Simulation summary

crystal	case	theory	remark	result
Si–Si bond breaking by HF attack on SiH2(OH)-SiH2SiH3 in water (cluster model for Si)	3 further explicit waters, etchant at 1 mol/L, associative path	ωB97M-V/SMD//B3LYP-D4	this method missed its lab check	effective activation Gibbs energy at 25 °C (maximum rise above the lowest preceding minimum, reactants included) 74.8 kJ/mol; common logarithm of the transition-state theory (TST) rate per bond per second in 1 molar etchant at 25 °C -0.3; decimal logarithm of the second-order Eyring rate coefficient per bond in dm³ mol⁻¹ s⁻¹ at 25 °C and infinite dilution -0.3
aqueous-phase Si–H bond breaking induced by HF2⁻ in the SiH(GeH3)F–H cluster representing SiGe	3 further explicit waters, etchant at 1 mol/L, associative path	ωB97M-V/C-PCM//B3LYP-D4	this method missed its lab check	effective activation Gibbs energy at 25 °C (maximum rise above the lowest preceding minimum, reactants included) 62.0 kJ/mol; common logarithm of the transition-state theory (TST) rate per bond per second in 1 molar etchant at 25 °C 1.9
hydrolytic cleavage of the silicon–oxygen bond of the SiO2 model compound Si(OSiH3)2F-OSiH3 facilitated by aqueous NH3	3 further explicit waters, etchant at 1 mol/L, an alternative to the lowest path found, associative path	PBE0-D3(BJ)/SMD//B3LYP-D4	this method missed its lab check	effective activation Gibbs energy at 25 °C (maximum rise above the lowest preceding minimum, reactants included) 61.1 kJ/mol
aqueous cleavage of the Si-N bond of Si(NH2)3-NH2 (a cluster model of silicon nitride) by HO2⁻ (keeping its O-O bond)	3 further explicit waters, etchant at 1 mol/L, associative path	ωB97M-V/SMD//B3LYP-D4	this method missed its lab check; ωB97M-V's Si-N barriers are far below those from measured etch rates	effective activation Gibbs energy at 25 °C (maximum rise above the lowest preceding minimum, reactants included) 49.6 kJ/mol; common logarithm of the transition-state theory (TST) rate per bond per second in 1 molar etchant at 25 °C 4.1; decimal logarithm of the second-order Eyring rate coefficient per bond in dm³ mol⁻¹ s⁻¹ at 25 °C and infinite dilution 4.1
aqueous-phase W–O bond scission in the WO3 cluster model WO2(OH)-OWO2OH by CH3COOH	3 further explicit waters, etchant at 1 mol/L, a path on which the metal first binds the new group	PBE0-D3(BJ)/SMD//B3LYP-D4	this method missed its lab check; rough, as its top isn't a saddle; the metal has fewer neighbors than in many solids, so may react far more easily than its film; the metal may hold too few waters; ωB97M-V's barriers on metals are below measured ones; forms with a further bridge, which can be much lower, were left out	effective activation Gibbs energy at 25 °C (maximum rise above the lowest preceding minimum, reactants included) 50.5 kJ/mol; common logarithm of the transition-state theory (TST) rate per bond per second in 1 molar etchant at 25 °C 3.9
aqueous cleavage of the Si-O bond of SiF-O at a corner of the cage Si4O6, whose other corners bear H (a cluster model of SiO2) by F⁻	3 further explicit waters, etchant at 1 mol/L, associative path	PBE0-D3(BJ)/SMD//B3LYP-D4	this method missed its lab check; rough, as its top isn't a saddle	effective activation Gibbs energy at 25 °C (maximum rise above the lowest preceding minimum, reactants included) 40.2 kJ/mol; common logarithm of the transition-state theory (TST) rate per bond per second in 1 molar etchant at 25 °C 5.7
hydrolytic Si–N scission by liquid H2O in a Si(NH2)3-NHSiH3 cluster representing silicon nitride	3 further explicit waters, in pure water, associative path	ωB97M-V/C-PCM//B3LYP-D4	this method missed its lab check; ωB97M-V's Si-N barriers are far below those from measured etch rates	effective activation Gibbs energy at 25 °C (maximum rise above the lowest preceding minimum, reactants included) 80.5 kJ/mol; log10 of the pseudo-first-order Eyring rate constant per bond in s⁻¹ at 25 °C in pure water -1.3
aqueous cleavage of the Sb-O bond of Sb(OH)2-OSb(OH)2 (a cluster model of the native oxide of a III-V compound of Sb) by H3PO4	3 further explicit waters, etchant at 1 mol/L, an alternative to the lowest path found, associative path	r2SCAN-D4/SMD//B3LYP-D4	this method missed its lab check; rough, as a constrained structure stands in for a saddle	effective activation Gibbs energy at 25 °C (maximum rise above the lowest preceding minimum, reactants included) 20.1 kJ/mol